{"compound": "α-cristobalite SiO2(101) with 4.9 NH2 per nm²", "system": "etch step (*O)3Si(NH2) + HF(g) + NH3(g) → (*O)2SiF(NH2) + *OH + NH3(g) (HF breaking the Si-O back bond, with NH3 as the proton's relay), 1.63 nm² cell", "method": "rev-vdW-DF2//r2SCAN+rVV10", "remark": "not checked against measurements; a better way to the gas may need less; the surface is metastable, as it has a lower form", "energy required to desorb the volatile reaction product [eV]": 0.37}
{"compound": "gas-phase dissociative electron attachment e⁻ + SnMe3(tBu) → SnMe3⁻ + tBu", "method": "r2SCAN-D4//ωB97X-D3(BJ)", "remark": "not checked against measurements", "Eth (thermochemical, 0 K) [eV]": 0.71}
{"compound": "amorphous oxide of In and Ga in the atomic ratio 3:1", "system": "Ga atom (bonded to 6 O at 1.92 to 2.25 Å), defect-free, quenched sample 4", "method": "LAK on r2SCAN geometries", "remark": "such values missed their lab check; a learned potential made the glass; the sign means little, as η is near 1", "C_Q(⁷¹Ga) [MHz]": -8.1}
{"compound": "borosilicate glass (Si30B8O72 model, Si:B = 15:4)", "system": "reaction B-O + H2O → B-OH + H-O of one molecule with one B-O bond, at one 1.36 Å bond picked as typical, with the attacked B bonded to 3 O, and the leaving O to 1 B and 1 Si at an angle of 150° to the bond", "method": "rev-vdW-DF2 on r2SCAN+rVV10 geometries", "remark": "the same calculation in r2SCAN+rVV10 missed its lab check on reaction energies; the glass is a bond-switching model", "ΔEr with respect to the isolated gas molecule and the empty glass host (exothermic if < 0) [eV]": -0.27}
{"compound": "ruthenium aluminide (RuAl)", "space_group": "Pm-3m", "system": "in biaxial tension in (100), equal strains in the plane, free along its normal", "method": "DFT (r2SCAN)", "remark": "run without spin, though a magnetic state lies lower at the highest stress", "ε⊥ at biaxial strain ε∥ = 0.8% [%]": -0.7, "ε⊥ at biaxial strain ε∥ = 2% [%]": -1.7, "ε⊥ at biaxial strain ε∥ = 4% [%]": -3.2, "ε⊥ at biaxial strain ε∥ = 6% [%]": -4.4, "ε⊥ at biaxial strain ε∥ = 8% [%]": -5.5, "ε⊥ at biaxial strain ε∥ = 10% [%]": -6.5}
{"compound": "Al(111) with 8.2 F per nm² on its terrace", "system": "etch step *AlF + *F → AlF2(g) (the Al is an adatom, and takes F from the terrace), 1.10 nm² cell", "method": "rev-vdW-DF2//r2SCAN+rVV10", "remark": "not checked against measurements; other bonds change too; the initial surface has a lower form", "surface reaction energy before product desorption [eV]": -1.73}
{"compound": "H interstitial in amorphous Ga-Zn-O (Ga:Zn = 2:1)", "system": "168-atom sample no. 2, Fermi level at the conduction band minimum, against ½H2", "method": "DD-PBE0", "remark": "a learned potential made the glass; not checked against measurements; includes a lasting rearrangement of the glass", "formation energy E_f at the most favorable site for OH with two neighboring trapped electrons at charge -1 [eV]": -1.11}
{"compound": "the gas-phase reaction SeMe(hmds) → SeMe + hmds", "system": "hmds: bis(trimethylsilyl)amido", "method": "a collision-limit estimate on ωB97M-V//PBE0-D3(BJ)", "remark": "not checked against measurements", "log10 of an upper bound on the high-pressure rate constant in s⁻¹ at 200 °C": -8.4, "log10 of an upper bound on the high-pressure rate constant in s⁻¹ at 300 °C": -3.5, "log10 of an upper bound on the high-pressure rate constant in s⁻¹ at 400 °C": 0.0}
{"compound": "amorphous Al2O3 with 7.2 OH per nm²", "system": "reaction O-H* + MoO2Cl2 → O-MoO2Cl* + HCl at a full inhibitor layer of iodoethane (bound by EtI + H* → C2H5* + HI; 4.5 per nm²), less one molecule per cell,, 1.11 nm² cell, gas at 10 Pa", "method": "transition-state theory on optB88-vdW//r2SCAN+rVV10", "remark": "not checked against measurements; one patch of a glass that a learned potential made; the slab has a lower form; with estimated vibrations", "Arrhenius activation energy of the reaction from the adsorbed state at 400 °C [eV]": 0.63, "decadic logarithm of the rate coefficient in s⁻¹ for reaction out of the adsorbed state at 400 °C": 8.3, "log10 of the rate constant of the reverse reaction in s⁻¹ at 400 °C": 9.4, "log10 of the fraction of impinging molecules that react at 400 °C": -1.7}
{"compound": "amorphous InGaZnO4", "system": "Ga atom (bonded to 4 O at 1.82 to 1.91 Å), defect-free, quenched sample 7", "method": "r2SCAN with semicore states", "remark": "such values missed their lab check; a learned potential made the glass; the sign means little, as η is near 1", "C_Q(⁷¹Ga) [MHz]": -17.2}
{"compound": "t-phase (P42/nmc) Hf0.5Zr0.5O2 with La and Y dopants on 3.12% and 3.12% of the cation sites and compensating vacancies on 1.56% of the O sublattice", "system": "stress-free, one quasi-random Hf15Zr15LaYO63 cell", "method": "r2SCAN+rVV10", "remark": "the tetragonal cell is distorted, and is tetragonal only on average", "effective coordination number of La": 7.4, "average first-shell bond length of La [Å]": 2.442, "effective coordination number of Hf": 6.4, "average first-shell bond length of Hf [Å]": 2.128, "effective coordination number of Zr": 6.6, "average first-shell bond length of Zr [Å]": 2.149}
{"compound": "dissociative electron capture by gaseous MnBr(CO)3 to give Mn(CO)3 + Br⁻", "method": "r2SCAN-D4//ωB97X-D3(BJ)", "remark": "not checked against measurements; the double hybrid and the other functionals disagree", "Eth (thermochemical, 0 K) [eV]": 0.47}
{"compound": "the reaction CCHC(C)O* → CCHCC* + O* on Ru(10-11)", "method": "harmonic transition-state theory on rev-vdW-DF2", "remark": "this method missed its lab check on barriers", "log10 of the forward rate coefficient in s⁻¹ at 200 °C": 1.1, "log10 of the forward rate coefficient in s⁻¹ at 300 °C": 3.1, "log10 of the forward rate coefficient in s⁻¹ at 400 °C": 4.6, "lg(k_rev/s⁻¹) at 300 °C, site-normalised, unit coverages": -1.3}
{"compound": "titanium disilicide (TiSi2)", "space_group": "Fddd", "system": "C54 structure, axes b < a < c, in biaxial tension in (100), equal strains in the plane, free along its normal", "method": "RPBE", "remark": "not checked against measurements; in r2SCAN an instability sets in before the peak", "ideal biaxial tensile strength σid (first peak in true stress) [GPa]": 23.9, "in-plane equibiaxial strain ΔL/L0 at the stress peak [%]": 12}
{"compound": "a free-standing (001) film of 5 cation layers cut from monoclinic (P21/c) HfO2", "system": "bare", "method": "r2SCAN on r2SCAN+rVV10 geometries", "remark": "not checked against measurements", "specific surface energy (mean of both faces) [J/m^2]": 1.76, "excess energy over the monoclinic bulk crystal (space group P21/c) [meV per cation]": 579.6, "magnitude of the vacuum potential step across the slab [eV]": 0.01}
{"compound": "CH3CH2C on (110)-oriented tetragonal MoSi2 with a mixed Mo/Si terminating layer", "method": "rev-vdW-DF2", "Bader charge on the adsorbate (net) [e]": -1.63, "change in work function due to adsorption of one adsorbate per 1.25 nm² [eV]": -0.17, "maximum harmonic vibrational wavenumber of the adsorbate [cm^-1]": 3001}
{"compound": "Al2SiO5/GaN(0001)", "system": "Al atom (bonded to 3 O at 1.70 to 1.84 Å and 1 N at 1.86 Å; 0.8 Å into the amorphous Al2SiO5 from the interface at the N face (000-1) of GaN) in a stack", "method": "PBEsol ΔSCF on HSE06 geometries", "remark": "atoms' shifts narrowly missed their lab check; one small model of the interface; the frozen core made Al's shifts 12% off in test molecules", "Al 2p CLS vs. mean BE inside a-Al2SiO5 [eV]": -0.82, "initial-state contribution to the Al 2p core-level shift relative to the mean line inside the amorphous Al2SiO5 [eV]": -0.55, "total minus initial-state Al 2p core-level shift (both relative to the mean line inside the amorphous Al2SiO5) [eV]": -0.27}
{"compound": "amorphous InGaZnO_x (In/Ga/Zn molar ratio 4/2/3)", "system": "O atom (bonded to 2 In, 1 Ga and 1 Zn at 1.97 to 2.23 Å), defect-free, quenched sample 2", "method": "LAK on r2SCAN geometries", "remark": "such values missed their lab check; a learned potential made the glass", "¹⁷O QCC (C_Q) [MHz]": -3.21}
{"compound": "regular network O atom close to the interface in model 2 of amorphous SiO2 on amorphous InGaZnO4", "system": "1.7 Å into the amorphous SiO2 from interface 1, total charge +1, reaction: O-H → H on another O, sought towards the channel's middle", "method": "r2SCAN + harmonic transition-state theory", "remark": "one path at one site in one model; only H's modes are counted, with one too many at the saddle; no tunnelling; not checked against measurements", "kinetic isotope effect on the reverse rate constant, kH/kD, at 125 °C": 1.8, "kinetic isotope effect on the reverse rate constant, kH/kD, at 400 °C": 1.4}
{"compound": "In4AsP3", "space_group": "P-43m", "system": "Cr_i defect, an ordered alloy", "method": "r2SCAN+rVV10", "remark": "a lower state may be missing", "no. of unpaired electrons for defect charge +2": 4, "no. of unpaired electrons for defect charge +1": 5, "Cr site-projected magnetic moment inside the PAW augmentation sphere, defect charge +2 [Bohr magnetons]": 3.28, "Cr site-projected magnetic moment inside the PAW augmentation sphere, defect charge +1 [Bohr magnetons]": 3.62}
{"compound": "CH3CH2CHC* on Ir(211)", "method": "rev-vdW-DF2", "Bader charge on the adsorbate (net) [e]": -0.31, "change in work function due to adsorption of one adsorbate per 1.09 nm² [eV]": -0.58, "maximum harmonic vibrational wavenumber of the adsorbate [cm^-1]": 3022}
{"compound": "Br⁺ fragment ion production via e⁻ + BClBr → BCl + Br⁺ + 2e⁻ in the gas phase", "method": "PBE0-D3(BJ)//ωB97X-D3(BJ)", "remark": "not checked against measurements", "Eth (thermochemical, 0 K) [eV]": 14.76}
{"compound": "loss of one N atom from adsorbed NH2N to the Rh(111) surface, leaving NH2* and N*", "method": "optB88-vdW//rev-vdW-DF2", "remark": "the same calculation in rev-vdW-DF2 missed its lab check", "transition-state energy relative to the adsorbed reactant [eV]": 0.77}
{"compound": "amorphous InGaZnO_x (In/Ga/Zn molar ratio 1/2/1)", "system": "O atom (bonded to 2 In and 1 Ga; 2.40 Å from the defect) at an O vacancy (charge 0; the missing O was bonded to 1 In and 2 Ga; nearest metals In at 1.6 Å, Ga at 1.7 Å, Ga at 2.9 Å, In at 3.1 Å and Zn at 3.4 Å)", "method": "HSE06 on r2SCAN geometries", "remark": "such values missed their lab check; a learned potential made the glass; includes a lasting rearrangement of the glass", "¹⁷O QCC (C_Q) [MHz]": -4.05}
{"compound": "wurtzite zinc oxide", "space_group": "P6_3mc", "system": "Ga_Zn defect", "experiment": "ZnO (wurtzite, P63mc): defect level below the conduction band = 0.0545 eV (for Ga, donor, Zn site), defect level below the conduction band = 0.06 eV (for Ga, donor)", "method": "HSE06 + a hydrogenic model with r2SCAN's band mass", "remark": "the host's gap may be too narrow; this method missed its lab check", "(+1/0) thermodynamic transition level above the valence band edge [eV]": 2.51, "(+1/0) thermodynamic transition level below the conduction band edge [eV]": 0.03}
{"compound": "[Pt(H2O)4]²⁺ + C6H5N3 ⇌ [Pt(C6H5N3)(H2O)3]²⁺ + H2O in water", "system": "ligand, in any protonation state: benzotriazole", "method": "ωB97M-V/SMD//B3LYP-D4 with no outer waters", "remark": "this method missed its lab check; the method's mean absolute error on like measurements is 8.1 log units", "binding constant expressed as log10 K at 25 °C": 10.8, "standard Gibbs energy of reaction (ΔrG°) at 25 °C [kJ mol⁻¹]": -61.7}
{"compound": "vacancy of W in free-standing monolayer WSe2 (2H) under 2% biaxial compression", "method": "rev-vdW-DF2", "remark": "such values missed their lab check", "(+1/0) thermodynamic transition level above the valence band edge [eV]": -0.07, "(+1/0) thermodynamic transition level below the conduction band edge [eV]": 1.62, "ε(+1/0) − E_vac [eV]": -5.31, "(0/-1) thermodynamic transition level above the valence band edge [eV]": 1.05, "(0/-1) thermodynamic transition level below the conduction band edge [eV]": 0.50, "ε(0/-1) − E_vac [eV]": -4.19}
{"compound": "model native oxide of W: a-WO3, 4.1 OH nm⁻²", "system": "reaction O-H* + Ru(EtCp)2 → O-Ru(EtCp)* + EtCpH (Ru(EtCp)2 = bis(ethylcyclopentadienyl)ruthenium) at a full inhibitor layer of acetic acid (bound by AcOH + OH* → C2H3O2* + H2O; 3.4 per nm²), less one molecule per cell,, 1.46 nm² cell, gas at 10 Pa", "method": "transition-state theory on r2SCAN+rVV10", "remark": "not checked against measurements; from a constrained structure, not a true saddle; its electronic state is in doubt; one patch of a glass that a learned potential made; with estimated vibrations", "Arrhenius activation energy of the reaction from the adsorbed state at 250 °C [eV]": 1.39, "log10 of the pre-exponential factor for the reaction from the adsorbed state in s⁻¹ at 250 °C": 13.2, "decadic logarithm of the rate coefficient in s⁻¹ for reaction out of the adsorbed state at 250 °C": -0.2}
{"compound": "[Sb(OH)(H2O)4]²⁺ complex in water", "system": "distorted square pyramidal, singlet", "method": "ωB97M-V/SMD//B3LYP-D4 with no outer waters", "orbital energy of the HOMO [eV]": -11.004, "energy of the lowest unoccupied molecular orbital (which may be diffuse) [eV]": 0.456, "continuum-model energy of solvation [kJ mol⁻¹]": -979.3, "electric dipole moment μ (centre-of-mass origin) [D]": 2.22}
{"compound": "atomic H adsorbed on Si(110), with one H on each top Si atom", "system": "coverage 0.80 per nm²", "method": "r2SCAN+rVV10", "remark": "at best metastable, as a reacted form is lower in r2SCAN+rVV10; a bond of the surface opens", "Bader charge on the adsorbate (net, positive for electron loss) [e]": -0.67, "shift in the local vacuum level above the surface upon adsorption [eV]": 0.05, "magnitude of the net Hirshfeld spin moment on the adsorbate [Bohr magnetons]": 0.02}
{"compound": "the gas-phase dissociative ionization e⁻ + TaHCl → TaH + Cl⁺ + 2 e⁻", "method": "r2SCAN-D4//ωB97X-D3(BJ)", "remark": "not checked against measurements; includes a large, rough spin-orbit shift; a ground state's spin is unsure", "Eth (thermochemical, 0 K) [eV]": 18.01}
{"compound": "gaseous NbO(OH)2", "system": "name: dihydroxooxoniobium", "method": "B2GP-PLYP-D3(BJ)//ωB97X-D3(BJ)", "remark": "not checked against measurements", "IP_vert [eV]": 7.82, "IE_ad [eV]": 7.55, "EA_vert [eV]": 0.77, "adiabatic electron affinity [eV]": 0.94, "VDE (anion) [eV]": 1.00}